Simulation summary

Within hybrid DFT (HSE06), Hf2AgCu (space group #99) is found to have an elastic tensor component C13 of 100.6 GPa, an elastic tensor component C33 of 164.4 GPa, an elastic tensor component C44 of 68.70 GPa, a Poisson's ratio (Voigt–Reuss–Hill average) of 0.299, a polycrystalline longitudinal elastic wave velocity vl of 4.075 km/s and a polycrystalline shear wave velocity of 2.184 km/s.

HfPt2S6 (space group R-3) was studied in rev-vdW-DF2, where its elastic tensor component C13 equals 21.00 GPa, its elastic tensor component C33 equals 32.24 GPa, its elastic tensor component C44 equals 13.21 GPa and its Poisson's ratio (Voigt–Reuss–Hill average) equals 0.273.

Rb2CdF2Cl2 (space group #139) was studied in DFT (PBEsol), where its elastic tensor component C13 equals 11.04 GPa, its elastic tensor component C33 equals 39.92 GPa, its elastic tensor component C44 equals 6.12 GPa, its Poisson's ratio (Voigt–Reuss–Hill average) equals 0.301, its polycrystalline longitudinal elastic wave velocity vl equals 3.307 km/s and its polycrystalline shear wave velocity equals 1.765 km/s.

InGaAl4P6 (space group #156) was studied in DFT (PBEsol), where its elastic tensor component C13 equals 42.87 GPa, its elastic tensor component C33 equals 168.6 GPa, its elastic tensor component C44 equals 34.23 GPa, its Poisson's ratio (Voigt–Reuss–Hill average) equals 0.281, its Vickers hardness (empirical model) equals 6.393 GPa and its polycrystalline longitudinal elastic wave velocity vl equals 6.664 km/s.

RePtMo2S8 (space group #187) was studied in r2SCAN+D3(BJ), where its elastic tensor component C13 equals 13.66 GPa, its elastic tensor component C33 equals 53.47 GPa, its elastic tensor component C44 equals 14.83 GPa, its maximum atom-resolved spin moment equals 0.537 μ_B and its Poisson's ratio (Voigt–Reuss–Hill average) equals 0.300.

Within DFT (PBEsol), In2Al5As5P2 (space group #160) is found to have an elastic tensor component C13 of 38.46 GPa, an elastic tensor component C33 of 137.2 GPa, an elastic tensor component C44 of 31.89 GPa, a Poisson's ratio (Voigt–Reuss–Hill average) of 0.278, a Vickers hardness (empirical model) of 5.522 GPa and a polycrystalline longitudinal elastic wave velocity vl of 5.430 km/s.

W2RuPt (space group #139) was studied in DFT (PBEsol), where its elastic tensor component C13 equals 218.0 GPa, its elastic tensor component C33 equals 569.2 GPa, its elastic tensor component C44 equals 220.1 GPa, its polarization-averaged intraband plasma energy equals 6.499 eV, its free-carrier plasma energy in the ab plane equals 6.759 eV and its Drude plasma frequency for light polarized along c equals 5.945 eV.

Within DFT (PBEsol), BeCdSn2P4 (space group I-4) is found to have an elastic tensor component C13 of 54.09 GPa, an elastic tensor component C33 of 110.1 GPa, an elastic tensor component C44 of 50.22 GPa, a Poisson's ratio (Voigt–Reuss–Hill average) of 0.271, a polycrystalline longitudinal elastic wave velocity vl of 5.211 km/s and a polycrystalline shear wave velocity of 2.920 km/s.

Sr2AsCl (space group #166) was studied in AM05, where its elastic tensor component C13 equals 20.80 GPa, its elastic tensor component C33 equals 41.30 GPa, its elastic tensor component C44 equals 20.56 GPa, its Poisson's ratio (Voigt–Reuss–Hill average) equals 0.246, its polycrystalline longitudinal elastic wave velocity vl equals 3.898 km/s and its polycrystalline shear wave velocity equals 2.262 km/s.

Within DFT (PBEsol), ordered Mg0.75Zn0.25S0.25Te0.75 (space group #160) is found to have an elastic tensor component C13 of 28.48 GPa, an elastic tensor component C33 of 68.84 GPa, an elastic tensor component C44 of 13.34 GPa, a Poisson's ratio (Voigt–Reuss–Hill average) of 0.346, a polycrystalline longitudinal elastic wave velocity vl of 4.001 km/s and a polycrystalline shear wave velocity of 1.940 km/s.

ordered Hf0.25Zr0.75F2 (space group #160) was studied in rVV10, where its elastic tensor component C13 equals 21.21 GPa, its elastic tensor component C33 equals 45.35 GPa, its elastic tensor component C44 equals 15.43 GPa and its Poisson's ratio (Voigt–Reuss–Hill average) equals 0.221.

MgZn2Se3 (space group #156) was studied in BEEF-vdW, where its elastic tensor component C13 equals 28.95 GPa, its elastic tensor component C33 equals 92.19 GPa, its elastic tensor component C44 equals 18.21 GPa, its Poisson's ratio (Voigt–Reuss–Hill average) equals 0.308, its polycrystalline longitudinal elastic wave velocity vl equals 4.269 km/s and its polycrystalline shear wave velocity equals 2.248 km/s.

lithium aluminum diselenide (space group #166) was studied in BEEF-vdW, where its elastic tensor component C13 equals 17.74 GPa, its elastic tensor component C33 equals 85.80 GPa, its elastic tensor component C44 equals 25.97 GPa, its Poisson's ratio (Voigt–Reuss–Hill average) equals 0.213, its polycrystalline longitudinal elastic wave velocity vl equals 4.899 km/s and its polycrystalline shear wave velocity equals 2.959 km/s.

Sc3Bi2AgSe8 (space group #160) was studied in DFT (PBEsol), where its elastic tensor component C13 equals 46.79 GPa, its elastic tensor component C33 equals 88.85 GPa, its elastic tensor component C44 equals 7.58 GPa, its Poisson's ratio (Voigt–Reuss–Hill average) equals 0.401, its polycrystalline longitudinal elastic wave velocity vl equals 3.530 km/s and its polycrystalline shear wave velocity equals 1.435 km/s.

Within DFT (PBEsol), ZrTiAg (space group #107) is found to have an elastic tensor component C13 of 107.2 GPa, an elastic tensor component C33 of 151.2 GPa, an elastic tensor component C44 of 72.59 GPa, a Poisson's ratio (Voigt–Reuss–Hill average) of 0.328, a polycrystalline longitudinal elastic wave velocity vl of 4.930 km/s and a polycrystalline shear wave velocity of 2.495 km/s.

Within DFT (PBEsol), TaCoRh2 (space group #123) is found to have an elastic tensor component C13 of 212.9 GPa, an elastic tensor component C33 of 442.4 GPa, an elastic tensor component C44 of 194.4 GPa, a Poisson's ratio (Voigt–Reuss–Hill average) of 0.263, a polycrystalline longitudinal elastic wave velocity vl of 6.006 km/s and a polycrystalline shear wave velocity of 3.404 km/s.

Within DFT (PBEsol), InAl5AsSb5 (space group #156) is found to have an elastic tensor component C13 of 29.35 GPa, an elastic tensor component C33 of 103.5 GPa, an elastic tensor component C44 of 25.22 GPa, a Poisson's ratio (Voigt–Reuss–Hill average) of 0.275, a Vickers hardness (empirical model) of 4.327 GPa and a polycrystalline longitudinal elastic wave velocity vl of 4.551 km/s.

Within DFT (PBEsol), Cd3Mg2STe4 (space group R3m) is found to have an elastic tensor component C13 of 29.03 GPa, an elastic tensor component C33 of 67.95 GPa, an elastic tensor component C44 of 11.45 GPa, a Poisson's ratio (Voigt–Reuss–Hill average) of 0.355, a polycrystalline longitudinal elastic wave velocity vl of 3.487 km/s and a polycrystalline shear wave velocity of 1.655 km/s.

Sc2ZrIn (space group P4/mmm) was studied in hybrid DFT (HSE06), where its elastic tensor component C13 equals 65.96 GPa, its elastic tensor component C33 equals 89.02 GPa, its elastic tensor component C44 equals 84.37 GPa, its Poisson's ratio (Voigt–Reuss–Hill average) equals 0.246, its polycrystalline longitudinal elastic wave velocity vl equals 5.109 km/s and its polycrystalline shear wave velocity equals 2.964 km/s.

ScZrPSe (space group #160) was studied in DFT (PBEsol), where its elastic tensor component C13 equals 79.53 GPa, its elastic tensor component C33 equals 195.0 GPa, its elastic tensor component C44 equals 78.78 GPa, its polarization-averaged intraband plasma energy equals 2.116 eV, its free-carrier plasma energy in the ab plane equals 2.342 eV and its Drude plasma frequency for light polarized along c equals 1.568 eV.

Within DFT (r2SCAN), PtCu2Al (space group #123) is found to have an elastic tensor component C13 of 144.3 GPa, an elastic tensor component C33 of 233.3 GPa, an elastic tensor component C44 of 86.12 GPa, a Poisson's ratio (Voigt–Reuss–Hill average) of 0.343, a polycrystalline longitudinal elastic wave velocity vl of 4.900 km/s and a polycrystalline shear wave velocity of 2.397 km/s.

Within DFT (PBEsol), CaTaN2 (space group #166) is found to have an elastic tensor component C13 of 113.6 GPa, an elastic tensor component C33 of 401.5 GPa, an elastic tensor component C44 of 155.8 GPa, a polarization-averaged intraband plasma energy of 5.444 eV, a free-carrier plasma energy in the ab plane of 5.994 eV and a Drude plasma frequency for light polarized along c of 4.132 eV.

Within DFT (PBEsol), K6OPo2 (space group #164) is found to have an elastic tensor component C13 of 10.11 GPa, an elastic tensor component C33 of 26.65 GPa, an elastic tensor component C44 of 9.66 GPa, a Poisson's ratio (Voigt–Reuss–Hill average) of 0.242, a polycrystalline longitudinal elastic wave velocity vl of 2.844 km/s and a polycrystalline shear wave velocity of 1.659 km/s.

CoRu3Ni4 (space group #123) was studied in DFT (r2SCAN) (remark: doubtful: the cell isn't fully relaxed), where its elastic tensor component C13 equals 240.7 GPa, its elastic tensor component C33 equals 255.8 GPa, its elastic tensor component C44 equals 169.6 GPa, its maximum atom-resolved spin moment equals 2.039 μ_B, its Poisson's ratio (Voigt–Reuss–Hill average) equals 0.377 and its polycrystalline longitudinal elastic wave velocity vl equals 5.652 km/s.

Within DFT (PBEsol), zinc orthosilicate (space group #121) is found to have an elastic tensor component C13 of 96.65 GPa, an elastic tensor component C33 of 128.8 GPa, an elastic tensor component C44 of 54.08 GPa, a Poisson's ratio (Voigt–Reuss–Hill average) of 0.352, a polycrystalline longitudinal elastic wave velocity vl of 5.998 km/s and a polycrystalline shear wave velocity of 2.866 km/s.

MgYSn2 (space group P4/mmm) was studied in DFT (PBEsol), where its elastic tensor component C13 equals 44.14 GPa, its elastic tensor component C33 equals 110.7 GPa, its elastic tensor component C44 equals 29.33 GPa, its polarization-averaged intraband plasma energy equals 6.415 eV, its free-carrier plasma energy in the ab plane equals 6.829 eV and its Drude plasma frequency for light polarized along c equals 5.495 eV.

Within DFT (PBEsol), TaZnAl2 (space group I-4m2) is found to have an elastic tensor component C13 of 70.00 GPa, an elastic tensor component C33 of 245.7 GPa, an elastic tensor component C44 of 101.6 GPa, a polarization-averaged intraband plasma energy of 4.361 eV, a free-carrier plasma energy in the ab plane of 4.378 eV and a Drude plasma frequency for light polarized along c of 4.327 eV.

Within DFT (PBEsol), VGeSb (space group #107) is found to have an elastic tensor component C13 of 73.31 GPa, an elastic tensor component C33 of 179.9 GPa, an elastic tensor component C44 of 85.44 GPa, a Poisson's ratio (Voigt–Reuss–Hill average) of 0.222, a polycrystalline longitudinal elastic wave velocity vl of 5.326 km/s and a polycrystalline shear wave velocity of 3.183 km/s.

Within DFT (PBEsol), Fe4Cu5 (space group #139) is found to have an elastic tensor component C13 of 170.2 GPa, an elastic tensor component C33 of 186.1 GPa, an elastic tensor component C44 of 107.9 GPa, a maximum atom-resolved spin moment of 2.464 μ_B, a Poisson's ratio (Voigt–Reuss–Hill average) of 0.375 and a polycrystalline longitudinal elastic wave velocity vl of 5.202 km/s.

MgAg2SiS4 (space group #111) was studied in DFT (PBEsol), where its elastic tensor component C13 equals 58.01 GPa, its elastic tensor component C33 equals 84.92 GPa, its elastic tensor component C44 equals 25.65 GPa, its Poisson's ratio (Voigt–Reuss–Hill average) equals 0.374, its polycrystalline longitudinal elastic wave velocity vl equals 4.858 km/s and its polycrystalline shear wave velocity equals 2.182 km/s.

Within AM05, ordered Cd0.5Hg0.25Zn0.25S (space group #156) is found to have an elastic tensor component C13 of 42.59 GPa, an elastic tensor component C33 of 102.4 GPa, an elastic tensor component C44 of 16.64 GPa, a Poisson's ratio (Voigt–Reuss–Hill average) of 0.355, a polycrystalline longitudinal elastic wave velocity vl of 3.984 km/s and a polycrystalline shear wave velocity of 1.888 km/s.

ordered In0.25Al0.75S (space group #186) was studied in rVV10, where its elastic tensor component C13 equals 12.50 GPa, its elastic tensor component C33 equals 40.85 GPa, its elastic tensor component C44 equals 9.27 GPa and its Poisson's ratio (Voigt–Reuss–Hill average) equals 0.267.